Computed values

tetragonal (P42/nmc) HfO2 with Mn on 9.38% of the cation sites and compensating vacancies on 4.69% of the O sites (stress-free, one quasi-random Hf29Mn3O61 cell) was studied in r²SCAN+rVV10 (remark: not checked against measurements; the tetragonal cell is distorted, and is tetragonal only on average), where its ε_∞ (mean) equals 4.71.
Within r²SCAN+rVV10, the reaction Si-O + H2O → Si-OH + H-O of one molecule with one Si-O bond in Hf2Si2O5N2 in the amorphous state (at a 1.7 Å bond chosen as representative, where the Si under attack is bound to 3 O and 1 N and the departing O to 2 Si and 1 Hf, that O having back bonds at 121° and 127° to the bond) (remark: barely checked against measurements; a learned potential made the glass; other bonds change too; probably about 0.2 eV too low, to judge by coupled cluster on molecules; the search is unsure in glasses with a metal) is found to have a reaction barrier measured from the free molecule and the empty glass of 2.08 eV.
A hydroxyl's O at interstitial H (charge +1) in low-density amorphous InGaZnO4 (5.24 g/cm³) was studied in LAK with a full core hole on r²SCAN geometries (remark: such values missed their lab check; a learned potential made the glass; some sites aren't minima in HSE06; some sites include a lasting rearrangement of the glass), where its shift of the intensity-weighted mean energy of the oxygen K-edge absorption from the same atom's defect-free value, averaged across the 3 sites where the absorber is bound to 1 In and 1 Ga equals 1.04 eV and its shift of the intensity-weighted mean energy of the oxygen K-edge absorption from the same atom's defect-free value, averaged across the 3 sites where the absorber is bound to 1 In and 2 Zn equals 0.67 eV.
Within PW6B95-D3(BJ)//ωB97X-D3(BJ), the gas-phase oxidative addition Ru(CO)4 + H2O → RuH(OH)(CO)4 (remark: the same calculation in ωB97M-V missed its lab check on activation energies) is found to have a Δ‡H at 298 K (singlet PES, referenced to separated reactants) of 92.0 kJ mol⁻¹.
Within r²SCAN+rVV10, aminated m-HfO2(001) (initially 3.8 μ-NH2 nm⁻² and 3.8 μ-OH nm⁻²) at an adsorbed HCl coverage of 7.6 nm⁻² (periodic surface cell, 1.05 nm² in area) (remark: a rebuilt layer, which a real surface needn't reach; the starting surface has a lower form) is found to have a Q_Bader (mean, before modification) of surface O that ends up bonded to 1 added H of -1.29 e, a mean Bader charge of surface O bonded to 1 added H, after modification of -1.31 e, a mean interatomic distance, prior to modification, along the O–Hf back bonds that stay intact, for surface O binding 1 added H of 2.000 Å and an average backbond length to Hf after the modification for surface O bound to 1 of the added H (intact backbonds only) of 2.141 Å.
O_i in a-In-Ga-Zn-O (In:Ga:Zn = 2:3:1) (site where the 0 charge state forms a peroxide anion, each O coordinated to two Ga, at 1.93 and 1.96 Å for one O and 2.00 and 2.07 Å for the other) was studied in DFT-HSE06 (remark: a learned potential made the glass; not checked against measurements, and a related check on crystals missed; a single hole may be bound too weakly; one site in one model; includes a lasting rearrangement of the glass), where its (0/-) acceptor level below the conduction band equals 0.30 eV, its (-/2-) double acceptor level below the conduction band equals 1.41 eV, its (0/-) acceptor level above the valence band equals 2.37 eV and its (-/2-) double acceptor level above the valence band equals 1.26 eV.
Within DFT-HSE06, a silicon dangling bond back-bonded to three carbon atoms near the interface of SiO2 with the (1-100) face of 4H-SiC (0.4 Å into the 4H-SiC from interface 2, Fermi level at the VBM of 4H-SiC, against H2 molecules) (remark: one site in one model; not checked against measurements) is found to have a defect formation energy from the H-passivated site, charge state +1 of -0.90 eV and a defect formation energy from the H-passivated site, charge state -1 of 4.38 eV.
Within RPBE//rev-vdW-DF2, SiOC(CH3)(CHC(CH3)(O)) adsorbed on Ir(211) (remark: the same calculation in rev-vdW-DF2 missed its lab check) is found to have a formation energy w.r.t. CH4(g) + H2O(g) + SiH4(g) + H2(g) of 3.34 eV.